DFT results

r²SCAN predicts that Li2SrSiO4 (P3121) has a ρ of 3.56 g cm⁻³, a signed distance to the hull of all other phases (positive above) of -20 meV atom⁻¹ and an energy of cohesion of 5.50 eV per atom.

r²SCAN predicts that the (10-11) surface of ScFe3Si2 (P6/mmm) has a surface energy γ of 2.30 J m-2.

r²SCAN gives Gd3YO6 (Ia-3, cubic) a ρ of 7.02 g cm⁻³, a signed distance to the hull of all other phases (positive above) of 0 meV atom⁻¹ and an energy of cohesion of 7.08 eV per atom.

full matrix elements in PBEsol, on HSE06's bands predicts that 2H-WS2 (P63/mmc) has a full-matrix-element electron mobility of 230 cm²/Vs.

HSE06, of the electrons alone, at long wavelengths gives CaAl2As2O7 (R32, rhombohedral) a linear birefringence of 0.103 and a refraction index of 1.706.

r²SCAN gives CaTb2S4 (I-42d, tetragonal) a formation energy of -2.40 eV per atom.

HSE gives PbGe2O6 (P-31m, trigonal) (temperature: 300) a κ_L along c at 300 K (HSE06, phonon BTE) of 18.71 W/m·K.

Meep, on r2SCAN gives Ta6Co7 μ phase an ER of the wire-grid polarizer (WGP) at 193 nm of 19.5 dB and a transmission of the wire grid at 193 nm of 32 %.

Boltzmann equation in r2SCAN+U gives VSbO5 (C2/c, monoclinic) a relative contribution of phonon coherences to the lattice thermal conductivity at 300 K (BTE, r2SCAN+U) of 9.05 %, a ratio of κ_ph along the most conductive direction to that along the least conductive (300 K, Boltzmann equation, r²SCAN+U) of 1.72, a minimum over directions of the lattice thermal conductivity κ_l at 300 K from Boltzmann transport using r2SCAN with a Hubbard U correction of 3.34 W/m·K, an average phonon linewidth-to-frequency ratio at 300 K from the Boltzmann transport equation with r2SCAN+U of 2.48 %, an average lattice thermal conductivity at 300 K from the Boltzmann transport equation with r2SCAN+U of 4.36 W/m·K and an average lattice thermal conductivity at 300 K for a grain size of 20 nm (r2SCAN+U) of 2.79 W/m·K.

HSE gives CaMn2P2 (P-3m1) a calculated E_g^dir of 1.54 eV.

phonons alone in r2SCAN, at 300 K predicts that CaScPd2 (P4/mmm) has an electronic mean free path ℓ at T = 300 K from r²SCAN, with any spin–orbit coupling correction included of 13.0 nm and a r2SCAN electron-phonon resistivity at 300 K, SOC-corrected where applicable of 9.10 μΩ-cm.

HSE06 with spin-orbit coupling predicts that CdSiAsP (I2_12_12_1, orthorhombic) has a minimum direct gap minus fundamental gap from HSE06 with spin-orbit coupling of 0.00 eV and an E_g(HSE06) − E_g(HSE06+SOC) of 0.03 eV.

HSE06, on the structure from r2SCAN+U, of the electrons alone, at long wavelengths gives post-perovskite Fe2O3 (Cmcm) a linear birefringence of 0.277 and a refraction index of 2.665. Measurements on Fe2O3 (hematite, R-3c) find a size of the birefringence of 0.28 (at 589 nm, uniaxial negative) and a refractive index of 3.22 (at 589 nm).

r²SCAN predicts that a ZnZr6N4(001) slab (Cmcm, orthorhombic) has a surface energy γ of 2.04 J m-2.

anisotropic Eliashberg theory in PBEsol predicts that Th3Hg2C (Pmmn, orthorhombic) has an anisotropic Eliashberg T_c of 0.6 K.

r²SCAN gives a Cu2Al2TeSe3(001) slab (C2, monoclinic) a surface energy γ of 0.42 J m-2.